Computed values

crystal  space group  case  functional  remark  result
Gd2Ti2O7  Fd-3m  F substituting for O (next to 4 Gd), 1 in 28  PBEsol  -  energy of substitution 1.09 eV
Al₆CrTi  P4/mmm, No. 123  neutral Al vacancy defect (next to 8 Al and 4 Ti), 32-atom cell  HSE06  -  near-Fermi-level density of states (DOS, window half-width ≈ 0.4 eV) 0.320 states/eV per atom; spin polarization near the Fermi level -29.13 %; total spin moment m_s of the cell 12.32 μB; largest local spin magnetic moment μ_spin 3.259 μB
Gd2CCl  R-3m  (11-20) surface, 3.6 Å film  HSE06  -  near-Fermi-level density of states (DOS, window half-width ≈ 0.2 eV) 0.480 states/eV per atom; spin polarization near the Fermi level 88.47 %; largest local spin magnetic moment μ_spin 7.000 μB
Sn2InSbSe5  Cmc21  -  rVV10  -  a-axis lattice constant 4.160 Å; lattice parameter b 18.56 Å; cell length c 13.27 Å; ρ 5.633 g/cc; average nearest-neighbour interatomic distance 2.757 Å; mean interlayer distance 9.281 Å
Ag₁₂Cu₂Zn  Immm, No. 71  -  vdW-DF3-opt1  -  near-Fermi-level density of states (DOS, window half-width ≈ 0.4 eV) 0.278 states/eV per atom
Mg₂MnNi₃  P6₃/mmc, No. 194  -  r2SCAN  -  near-Fermi-level density of states (DOS, window half-width ≈ 0.4 eV) 0.562 states/eV per atom; spin polarization near the Fermi level 0.67 %; largest local spin magnetic moment μ_spin 3.530 μB
Ga₂OSc₆  Fm-3m, No. 225  -  HSE06  -  mean atomic volume 18.7 Å³/atom
Y3NO3  R-3m  neutral Y vacancy (next to 2 N and 4 O), 28-atom cell, from the pure elements  PBEsol  -  defect formation energy 9.80 eV
CrGa₆La₂  Fm-3m, No. 225  -  r2SCAN  not the ground state; doubtful  near-Fermi-level density of states (DOS, window half-width ≈ 0.2 eV) 0.373 states/eV per atom
Au₄Si (100) surface  C222₁, No. 20  11.7 Å film  LDA  -  near-Fermi-level density of states (DOS, window half-width ≈ 0.2 eV) 0.201 states/eV per atom
In₂La₄O (100) surface  I4/mmm, No. 139  9.8 Å film  r2SCAN  -  work function 2.61 eV
Li2CuRhO4  P2/m  neutral Li vacancy (6-fold site), 32-atom cell  r2SCAN+D3(BJ)  doubtful: the cells may be in different spin or electronic states, so their differences needn't come from the stated change  near-Fermi-level density of states (DOS, window half-width ≈ 0.4 eV) 0.318 states/eV per atom; spin polarization near the Fermi level -72.77 %
Mg₂ScY₃  -  slab cut parallel to the (101) plane, about 14 Å thick ({301} on the underlying tetragonal axes), with In for the outermost Mg  r2SCAN  -  near-Fermi-level density of states (DOS, window half-width ≈ 0.2 eV) 1.293 states/eV per atom
NbPt  P4/mmm, No. 123  neutral H in an interstitial position, 32-atom cell, Nb-rich  MACE-MPA-0 (machine-learned potential)  -  defect formation energy 0.02 eV
La3ZrSb5  P63/mcm  neutral Sb vacancy (8-fold site), 36-atom cell, from the pure elements  PBEsol  -  defect formation energy 1.70 eV
AlGa₂Ir₃ (101) surface  P4/mmm, No. 123  8.6 Å film  PBEsol  -  work function 4.38 eV